1. C on O's site near the interface of amorphous SiO2 on amorphous InGaZnO4 (model 2), 6.6 Å into the amorphous InGaZnO4 from interface 1: HISS (remark: one site in one model; a metastable level in HSE06; the glass itself may hold the carrier; the same calculation in HSE06 missed its lab check) (-1/-2) charge transition level above the VBM of amorphous InGaZnO₄ 2.73 eV